DFT results

Within HSE12s+SOC, Pb2Ge3Si3 in Pm is found to have a calculated band gap of 0.00 eV.
tetragonal MgPt2Si in I4/mmm was studied in AM05+SOC, where its calculated band gap equals 0.00 eV.
rhombohedral Ga2Al5P4Sb3 in R3m (+4.5% biaxial strain parallel to (11-20)) was studied in SCAN+rVV10, where its calculated band gap equals 0.00 eV.
tetragonal ordered Sr0.75Ca0.25Cl2 in I4/mmm was studied in HSE06, where its calculated band gap equals 6.47 eV.
Within HSE06, tetragonal V4N3 in I4/mmm (using the Nb4N3 cell parameters) is found to have a calculated band gap of 0.00 eV.
Within MS2, tetragonal Pb2SrHf2O7 in I4/mmm is found to have a calculated band gap of 2.63 eV.
tetragonal PdB in P4/nmm was studied in HSE06, where its calculated band gap equals 0.00 eV.
Cs2HgPo2 in C2/m (+1% uniaxial strain along [001]) was studied in HSE06, where its calculated band gap equals 1.45 eV.
trigonal Hf4Al2CF in P-3m1 (using the Hf4Al2CN cell parameters) was studied in HSE06, where its calculated band gap equals 0.00 eV.
cubic YPdP in F-43m was studied in HSE06, where its calculated band gap equals 0.99 eV.
Within GW (G0W0 from r2SCAN), rhombohedral ordered Zn0.8Hg0.2S in R3m is found to have a calculated band gap of 1.93 eV.
As measured, unstrained CuAl (body-centered orthorhombic) has a band gap of 0 eV (metallic, no gap). Within PBEsol, CuAl in Pm-3m (+0.8% biaxial strain in the (001) plane) is found to have a calculated band gap of 0.00 eV.
Within HSE06, Hg3ZnTe4 in I-42m is found to have a calculated band gap of 0.41 eV.
Within HSE06, tetragonal ordered MgS0.6Te0.4 in I-4m2 is found to have a calculated band gap of 2.85 eV.
tetragonal CaAgF4 in I4/mcm was studied in HSE06, where its calculated band gap equals 0.00 eV.
orthorhombic ordered In0.25Al0.75As in Amm2 was studied in HSE06, where its calculated band gap equals 1.89 eV.